Relaxed structures from a DFT study of the reaction H2* → 2 H* on Si-terminated NiSi2(111) precovered with 7.8 Cl per nm²

They can include metastable forms and reference structures, such as a clean host or a free molecule. Learned potentials proposed many of the starting structures, and made any amorphous part.

A slab (Cl9Ni36Si72), relaxed in rev-vdW-DF2 with the first 54 atoms held:
117
Lattice="11.5344 0 0 -5.7672 9.9891 0 0 0 30" pbc="T T F"
Si 0 2.22 6
Si 3.845 2.22 6
Si 7.69 2.22 6
Si -1.922 5.55 6
Si 1.922 5.55 6
Si 5.767 5.55 6
Si -3.845 8.879 6
Si 0 8.879 6
Si 3.845 8.879 6
Ni 1.922 1.11 6.785
Ni 5.767 1.11 6.785
Ni 9.612 1.11 6.785
Ni 0 4.44 6.785
Ni 3.845 4.44 6.785
Ni 7.69 4.44 6.785
Ni -1.922 7.769 6.785
Ni 1.922 7.769 6.785
Ni 5.767 7.769 6.785
Si 0 0 7.57
Si 3.845 0 7.57
Si 7.69 0 7.57
Si -1.922 3.33 7.57
Si 1.922 3.33 7.57
Si 5.767 3.33 7.57
Si -3.845 6.659 7.57
Si 0 6.659 7.57
Si 3.845 6.659 7.57
Si 1.922 1.11 9.139
Si 5.767 1.11 9.139
Si 9.612 1.11 9.139
Si 0 4.44 9.139
Si 3.845 4.44 9.139
Si 7.69 4.44 9.139
Si -1.922 7.769 9.139
Si 1.922 7.769 9.139
Si 5.767 7.769 9.139
Ni 0 0 9.924
Ni 3.845 0 9.924
Ni 7.69 0 9.924
Ni -1.922 3.33 9.924
Ni 1.922 3.33 9.924
Ni 5.767 3.33 9.924
Ni -3.845 6.659 9.924
Ni 0 6.659 9.924
Ni 3.845 6.659 9.924
Si 0 2.22 10.709
Si 3.845 2.22 10.709
Si 7.69 2.22 10.709
Si -1.922 5.55 10.709
Si 1.922 5.55 10.709
Si 5.767 5.55 10.709
Si -3.845 8.879 10.709
Si 0 8.879 10.709
Si 3.845 8.879 10.709
Si -1.895 3.314 12.302
Si 1.949 3.314 12.303
Si 5.794 3.314 12.302
Si -3.818 6.644 12.302
Si 0.027 6.644 12.302
Si 3.872 6.644 12.302
Si -5.74 9.974 12.302
Si -1.895 9.974 12.302
Si 1.95 9.974 12.302
Ni 0.029 2.204 13.029
Ni 3.873 2.204 13.029
Ni 7.718 2.204 13.029
Ni -1.894 5.534 13.029
Ni 1.951 5.533 13.029
Ni 5.796 5.534 13.028
Ni -3.816 8.863 13.029
Ni 0.029 8.863 13.029
Ni 3.873 8.863 13.029
Si 1.951 1.094 13.824
Si 5.796 1.094 13.824
Si 9.64 1.094 13.824
Si 0.028 4.424 13.824
Si 3.873 4.424 13.824
Si 7.718 4.424 13.824
Si -1.894 7.754 13.824
Si 1.951 7.754 13.824
Si 5.795 7.754 13.824
Si 0.05 2.192 15.514
Si 3.895 2.192 15.514
Si 7.74 2.192 15.514
Si -1.872 5.521 15.514
Si 1.973 5.521 15.514
Si 5.817 5.521 15.514
Si -3.795 8.851 15.514
Si 0.05 8.851 15.514
Si 3.895 8.851 15.514
Ni 1.974 1.081 16.07
Ni 5.819 1.081 16.07
Ni 9.663 1.081 16.07
Ni 0.051 4.411 16.07
Ni 3.896 4.411 16.07
Ni 7.741 4.411 16.07
Ni -1.871 7.74 16.07
Ni 1.974 7.74 16.07
Ni 5.819 7.74 16.069
Si -1.872 3.301 16.972
Si 1.974 3.301 16.972
Si 5.818 3.301 16.972
Si -3.794 6.631 16.971
Si 0.051 6.631 16.972
Si 3.896 6.631 16.971
Si -5.716 9.96 16.971
Si -1.871 9.96 16.972
Si 1.974 9.96 16.972
Cl -1.874 3.303 19.041
Cl 1.971 3.303 19.042
Cl 5.816 3.303 19.042
Cl -3.798 6.634 19.041
Cl 0.049 6.633 19.041
Cl 3.895 6.634 19.041
Cl -5.718 9.96 19.041
Cl -1.874 9.962 19.042
Cl 1.971 9.962 19.042
